Calculated properties

r²SCAN run on Hf4In5Rh2 in #10 finished: C_abs/V of a small sphere in water (400–700 nm) = 14 μm²/μm³, C_abs/V of a small sphere in water (700–1350 nm) = 4.4 μm²/μm³
r²SCAN run on AgHfIn2 in #123 finished: C_abs/V of a small sphere in water (400–700 nm) = 14 μm²/μm³, C_abs/V of a small sphere in water (700–1350 nm) = 5.6 μm²/μm³
r²SCAN run on La2Pt6P in C2/m finished: C_abs/V of a small sphere in water (400–700 nm) = 15 μm²/μm³, C_abs/V of a small sphere in water (700–1350 nm) = 4.7 μm²/μm³
r²SCAN run on CaYCu3 in Cmcm finished: C_abs/V of a small sphere in water (400–700 nm) = 31 μm²/μm³, C_abs/V of a small sphere in water (700–1350 nm) = 4.0 μm²/μm³
r²SCAN run on AuCuHfMg in #216 finished: C_abs/V of a small sphere in water (400–700 nm) = 23 μm²/μm³, C_abs/V of a small sphere in water (700–1350 nm) = 5.8 μm²/μm³
r²SCAN run on Au5SbSi in #123 finished: C_abs/V of a small sphere in water (400–700 nm) = 12 μm²/μm³, C_abs/V of a small sphere in water (700–1350 nm) = 3.8 μm²/μm³
r²SCAN run on CaCuGeLa in #216 finished: C_abs/V of a small sphere in water (400–700 nm) = 15 μm²/μm³, C_abs/V of a small sphere in water (700–1350 nm) = 6.3 μm²/μm³
r²SCAN run on Ag2PtIn in P4/mmm finished: C_abs/V of a small sphere in water (400–700 nm) = 25 μm²/μm³, C_abs/V of a small sphere in water (700–1350 nm) = 3.6 μm²/μm³
r²SCAN+rVV10 run on Mg6IrBi2 in Immm finished: C_abs/V of a small sphere in water (400–700 nm) = 11 μm²/μm³, C_abs/V of a small sphere in water (700–1350 nm) = 10 μm²/μm³
r²SCAN run on Al6La2PdSi4 in #166 finished: C_abs/V of a small sphere in water (400–700 nm) = 12 μm²/μm³, C_abs/V of a small sphere in water (700–1350 nm) = 5.8 μm²/μm³
r²SCAN run on RhSrZn in #62 finished: C_abs/V of a small sphere in water (400–700 nm) = 19 μm²/μm³, C_abs/V of a small sphere in water (700–1350 nm) = 6.4 μm²/μm³
r²SCAN+rVV10 run on AgBa2Ga in #160 finished: C_abs/V of a small sphere in water (400–700 nm) = 46 μm²/μm³, C_abs/V of a small sphere in water (700–1350 nm) = 6.7 μm²/μm³
r²SCAN run on PdRh2Ti in #123 finished: C_abs/V of a small sphere in water (400–700 nm) = 6.8 μm²/μm³, C_abs/V of a small sphere in water (700–1350 nm) = 2.8 μm²/μm³
r²SCAN run on Pd2NiSi in Cmcm finished: C_abs/V of a small sphere in water (400–700 nm) = 20 μm²/μm³, C_abs/V of a small sphere in water (700–1350 nm) = 5.5 μm²/μm³
r²SCAN run on AlRu2Y2 in #15 finished: C_abs/V of a small sphere in water (400–700 nm) = 13 μm²/μm³, C_abs/V of a small sphere in water (700–1350 nm) = 4.4 μm²/μm³
r²SCAN run on Cu4Lu3Si4 in #71 finished: C_abs/V of a small sphere in water (400–700 nm) = 12 μm²/μm³, C_abs/V of a small sphere in water (700–1350 nm) = 5.2 μm²/μm³
r²SCAN run on Hf3Mo2Pd in #65 finished: C_abs/V of a small sphere in water (400–700 nm) = 15 μm²/μm³, C_abs/V of a small sphere in water (700–1350 nm) = 4.7 μm²/μm³
r²SCAN run on Pd5Sc6Zn in #65 finished: C_abs/V of a small sphere in water (400–700 nm) = 30 μm²/μm³, C_abs/V of a small sphere in water (700–1350 nm) = 6.9 μm²/μm³
r²SCAN run on AuGa2Mg2 in #12 finished: C_abs/V of a small sphere in water (400–700 nm) = 12 μm²/μm³, C_abs/V of a small sphere in water (700–1350 nm) = 3.8 μm²/μm³
r²SCAN run on Mo6Se8Tm Chevrel phase finished: C_abs/V of a small sphere in water (400–700 nm) = 7.0 μm²/μm³, C_abs/V of a small sphere in water (700–1350 nm) = 1.3 μm²/μm³
r²SCAN run on CaCu2Zn5 in #71 finished: C_abs/V of a small sphere in water (400–700 nm) = 18 μm²/μm³, C_abs/V of a small sphere in water (700–1350 nm) = 1.7 μm²/μm³
r²SCAN run on Ca2Cu2Mg in #15 finished: C_abs/V of a small sphere in water (400–700 nm) = 39 μm²/μm³, C_abs/V of a small sphere in water (700–1350 nm) = 3.2 μm²/μm³
r²SCAN run on Ni6Zn5Ge in Immm finished: C_abs/V of a small sphere in water (400–700 nm) = 24 μm²/μm³, C_abs/V of a small sphere in water (700–1350 nm) = 5.8 μm²/μm³
r²SCAN run on Fe2Ge2Tb in #139 finished: C_abs/V of a small sphere in water (400–700 nm) = 18 μm²/μm³, C_abs/V of a small sphere in water (700–1350 nm) = 5.7 μm²/μm³